Computed values

At the LDA level, CdAt2 in R-3m shows a compression modulus of 20 GPa.
According to MACE-MPA-0 (machine-learned potential), Ni5 Pd1 Se2 Te6 in R3m has a compression modulus of 76 GPa.
According to LDA, Al1 Cu1 Sc2 in P4/mmm has a compression modulus of 95 GPa.
According to PBEsol, Ni1 Rh1 Ru4 in P3m1 has a compression modulus of 314 GPa.
At the MACE-MPA-0 (machine-learned potential) level, Ge2 Mn3 Si1 Zr3 in P-62m shows a compression modulus of 122 GPa.
At the PBEsol level, B4 Hf1 Nb2 in Immm shows a compression modulus of 272 GPa.
At the MACE-MPA-0 (machine-learned potential) level, Ir1 O4 Ru1 in P2_1/c shows a compression modulus of 270 GPa.
According to PET-OMAD-S (machine-learned potential), Mo1 Nb6 Ta1 in Cmcm has a compression modulus of 162 GPa.